First-principles data

Crystal, Case, Theory, Remark, ¹¹⁵In NQCC (C_Q) [MHz]
a-InGaZnO4 obtained at a quenching rate of 3 K ps⁻¹, "In atom (bonded to 5 O and 1 H; to 5 O without the defect; 2.04 Å from the defect) at interstitial H (charge -1; as H on metal; nearest metals In at 1.9 Å, In at 2.0 Å, Ga at 2.7 Å, Ga at 2.8 Å and Zn at 3.0 Å)", HSE06 on r2SCAN geometries, "such values missed their lab check, which had only other elements; a learned potential made the glass; usually not the lowest form at this charge", 92